Q: What does GGA-PBEsol give for a neutral vacant rhodium site in CaRh2Y (P4/mmm) (32-atom supercell, elemental reference states)?
A: The energy of formation is 0.8 eV.

Task: estimate the r²SCAN+D3(BJ) result for neutral antisite tellurium on the titanium sublattice (next to 6 Se) in Se3TeTiZr (Pm) (24-atom supercell, elemental reference states).
Answer: energy of formation 4.1 eV

Task: estimate the PET-OMat-S (machine-learned potential) result for a neutral vacant scandium site (site 2 of 5) in InN8Sc5Y2 (R3m) (48-atom supercell, elemental reference states).
Answer: energy of formation 8.9 eV

Q: What does r²SCAN+rVV10 give for the neutral copper interstitial in BiFeLa2O6 (R3) (30-atom supercell, elemental reference states)?
A: The energy of formation is 2.1 eV.

Task: estimate the optB88-vdW result for neutral antisite silicon on the germanium sublattice (site 1 of 4) in Ge4SiSn7 (P3m1) (36-atom supercell, elemental reference states).
Answer: energy of formation 0.3 eV

Task: estimate the LDA result for a neutral Ga vacancy (site 2 of 3) in Ga5AlN6 (C222) (24-atom cell, from the pure elements) (remark: doubtful: it includes the strain energy of another functional's geometry).
Answer: energy of formation 7.7 eV

Q: What does GGA-PBEsol give for a neutral vacant carbon site (site 3 of 4) in C7MoTa6 (C2/m) (42-atom supercell, elemental reference states)?
A: The energy of formation is 0.3 eV.

Task: estimate the SOGGA result for neutral antisite arsenic on the phosphorus sublattice in AsCdPSi (I2_12_12_1) (32-atom supercell, elemental reference states) (remark: doubtful: it includes the strain energy of another functional's geometry).
Answer: energy of formation 0.2 eV